Simulation summary

Calculations on Sr3Pb(CO3)4 (No. 155) with r2SCAN+SOC yield an energy separation of the spin-split valence bands of 0.00 meV, a conduction-band spin splitting Δ_c of 36 meV and a spin-splitting coefficient α_CB of 0.19 eV Å.
With r2SCAN meta-GGA, we obtain for Sc2MoMn5B2 (No. 127) a net magnetization of 1.0 μB/atom.
With r2SCAN+rVV10, we obtain for Nb3Se2S4 (No. 156) a ρ × λ (worst axis) of 129 ×10⁻¹⁶ Ω m² and a charge-current spin polarization P_j of 34 %.
With r2SCAN shifted to the HSE06 gap, we obtain for SmSnF7 (No. 14) (remark: 4f levels left out) an optical absorption edge at 1 μm⁻¹ (direct transitions only) of 7.87 eV, a calculated onset energy in excess of the band gap E_g of 0.20 eV, an optical absorption edge at 10 μm⁻¹ (direct transitions only) of 8.50 eV, a direct contribution to the absorption coefficient at 589 nm of 0.00 per μm and a photovoltaic efficiency limit of a 0.5 μm film from direct optical transitions of 0.0 %.
With r2SCAN meta-GGA, we obtain for Ba5Mg4Zn4 (No. 87) an interband imaginary permittivity ε″ at 3 eV of 9.0 and an interband imaginary permittivity ε″ at 5 eV of 2.5.
Calculations on Ca4BiI5 (No. 12) with r2SCAN+rVV10 shifted to the HSE06 gap yield a zero-frequency electronic refractive index of 2.18, an electronic dielectric constant of 4.76, an index of refraction at 589 nm of 2.38, a double refraction at long wavelengths of 0.040, a 589 nm birefringence of 0.171 and an optical absorption edge at 1 μm⁻¹ (direct transitions only) of 2.02 eV.
With r2SCAN meta-GGA, we obtain for MgZnSi2As4 (I-4) a VB1–VB2 splitting of 0.10 eV.
With r2SCAN meta-GGA, we obtain for BaNi6As2 (No. 123) an interband imaginary permittivity ε″ at 0.5 eV of 60, an interband imaginary permittivity ε″ at 0.75 eV of 54, an interband imaginary permittivity ε″ at 1 eV of 39, an interband imaginary permittivity ε″ at 1.25 eV of 25, an interband imaginary permittivity ε″ at 1.5 eV of 21 and an interband imaginary permittivity ε″ at 2 eV of 15.
Calculations on RbKGa2H8 (No. 148) with r2SCAN shifted to the HSE06 gap yield an optical absorption edge at 1 μm⁻¹ (direct transitions only) of 6.25 eV, a calculated onset energy in excess of the band gap E_g of 0.17 eV, an optical absorption edge at 10 μm⁻¹ (direct transitions only) of 6.49 eV, a direct contribution to the absorption coefficient at 589 nm of 0.00 per μm and a photovoltaic efficiency limit of a 0.5 μm film from direct optical transitions of 0.0 %.
With r2SCAN meta-GGA, we obtain for Mo3Ni2Pt4 (No. 12) a mean atomic volume of 14 A^3/atom.
Calculations on Sr3Pt4Sb4 (No. 71) with r2SCAN+rVV10 yield a density of electronic states at ε_F of 0.28 per eV per atom.
Calculations on Mg4GaSn3 (No. 123) with r2SCAN meta-GGA yield an incompressibility of 51 GPa.